DFT results

HfMgSb (P4/nmm, #129) by PBEsol → calculated band-gap energy 0.00 eV
ZnCuNiSc (F-43m, #216) by HSE06 → calculated band-gap energy 0.00 eV
Pb2SrCs2Se2S2 (C2/m, #12) by r2SCAN → calculated band-gap energy 1.77 eV
PbHfSr4O8 (P2/m, #10) by evGW0@PBEsol → calculated band-gap energy 3.35 eV